Calculated properties

compound; space group; case; theory; result
LiHgB2Si2; P-3m1; at 3 GPa; r2SCAN+D4; calculated VBM–CBM gap 0.00 eV
MnCoPt3Pd3; P-4m2; -; DFT (PBE); "crystallographic density D_x 14.24 g/cm³; average distance from each atom to its closest neighbor 2.743 angstrom; lattice parameter a 3.897 angstrom; cell parameter along the c axis 7.817 angstrom; Pd-site bond length averaged over the 12 nearest neighbours 2.754 angstrom"
SnPb₃; Fm3̄m; constrained to the ZnPb₃ lattice; LAK; electronic density of states near the Fermi level (within about 0.2 eV) 0.547 states/eV per atom
SnSiGe₂; R3m; biaxially strained by +3% in the (0001) plane; GFN1-xTB (tight binding); "E(ε) − E(0) 15.90 meV/atom; average in-plane stress (tensile positive) 3.158 GPa"